Simulation summary

α-AgGaO2 [R-3m], +3% shear strain between [11-20] and [0001] by DD-PBE0 → calculated lowest direct band-gap energy E_dir 3.522 eV [experimental value: unstrained AgGaO2 (β, cristobalite structure, Pna21): band gap 2.18 eV]
ordered Zn2SbI0.5Br0.5 [I-4, no. 82], on the lattice of Zn4As2IBr by HSE06 hybrid DFT → calculated E_g 2.1 eV